First-principles data

[LDA] bcc In: electronic DOS in a window of about ±0.2 eV centered on the Fermi energy = 0.471 states/eV per atom, average Fermi velocity = 14.44 10⁵ m/s
[GGA-PBEsol] rocksalt InN, (001) slab, 14.0 Å thick: electronic DOS in a window of about ±0.2 eV centered on the Fermi energy = 0.059 states/eV per atom
[PBEsol+SOC] hexagonal Re2C (P63/mmc, hexagonal), (10-10) slab, 7.4 Å thick: electronic DOS in a window of about ±0.2 eV centered on the Fermi energy = 0.604 states/eV per atom
[WC] fluorite-type PtSn2 (Fm-3m, cubic): electronic DOS in a window of about ±0.2 eV centered on the Fermi energy = 0.355 states/eV per atom, average Fermi velocity = 8.946 10⁵ m/s
[r²SCAN] tetragonal Ni2ZnGa (P4/mmm, tetragonal): electronic DOS in a window of about ±0.2 eV centered on the Fermi energy = 0.512 states/eV per atom, average Fermi velocity = 5.403 10⁵ m/s
[rev-vdW-DF2] Pt2GeSi (Pmma), (100) surface, 7.4 Å film: electronic DOS in a window of about ±0.2 eV centered on the Fermi energy = 0.264 states/eV per atom
[GGA-PBEsol] beta-SrSi2 (I41/amd, tetragonal), (110) slab, 7.8 Å thick: electronic DOS in a window of about ±0.2 eV centered on the Fermi energy = 0.485 states/eV per atom
[GGA-PBEsol] RuGe2, (111)-oriented slab, ~14 Å thick, outermost Ge replaced by Si: electronic DOS in a window of about ±0.2 eV centered on the Fermi energy = 0.682 states/eV per atom
[PBE+D3(BJ)] orthorhombic VOBr (Pmmn, orthorhombic): electronic DOS in a window of about ±0.2 eV centered on the Fermi energy = 0.772 states/eV per atom, spin polarization ratio near the Fermi energy = 100 %, highest spin moment of any atom = 1.496 Bohr magnetons
[r²SCAN] hexagonal ZnAg3 (P63/mmc, hexagonal), (0001) slab, 4.6 Å thick (remark: doubtful): electronic DOS in a window of about ±0.2 eV centered on the Fermi energy = 0.384 states/eV per atom
[GGA-PBE] tetragonal Co2B (I4/mcm, tetragonal), (101) slab, 8.1 Å thick: electronic DOS in a window of about ±0.2 eV centered on the Fermi energy = 1.189 states/eV per atom, spin polarization ratio near the Fermi energy = -57.77 %, highest spin moment of any atom = 1.286 Bohr magnetons
[r²SCAN] Ba2PdO3 (Immm), (100) surface, 5.8 Å film: electronic DOS in a window of about ±0.2 eV centered on the Fermi energy = 0.489 states/eV per atom